Simulation summary

| Compound | Space group | System | Method | Result |
|---|---|---|---|---|
| ZrAuGa | P$\bar{6}$m2, #187 | (10$\bar{1}$1) slab, half a layer of Au termination above Ga | r2SCAN meta-GGA | vacuum work function 4.00 eV |
| PrPtAl | Pnma, #62 | (101) slab, Pr termination above Pt | r2SCAN meta-GGA | surface energy γ 1.05 J/m² |